Calculated properties

We ran DFT (LDA) on CoIrNiV in Pmmm and found that its energy of formation is -0.34 eV/atom.

When Y3GeN in Pm-3m (on the lattice of La3GeN) is calculated with hybrid DFT (HSE06), the density of states within about 0.2 eV of the Fermi level is 0.568 states/eV per atom.

We ran SevenNet-l3i5 (machine-learned potential) on NaSnTe2 in I4/mcm and found that its volume is 31.2 Å³/atom.

When MgPb3S3Se in Pmmm is calculated with hybrid DFT (HSE06), the calculated smallest direct gap is 0.623 eV.

We ran r2SCAN+SOC on cubic perovskite O3SrTa in Pm-3m and found that its density of states within about 0.2 eV of the Fermi level is 0.227 states/eV per atom.

We ran DFT (LDA) on MnPSr in P4/nmm (at 4.5 gigapascals) and found that its net moment is 0.45 μB/atom.

When Cd2Cs2Cu2SSe3 in Cm (+0.75% [100] uniaxial strain) is calculated with DFT (PBEsol) (remark: doubtful), the hole mass (harmonic mean over directions) is 1.113 m_e.

When OsTa4 in I4/m is calculated with DFT (PBEsol), the volume is 16.8 Å³/atom.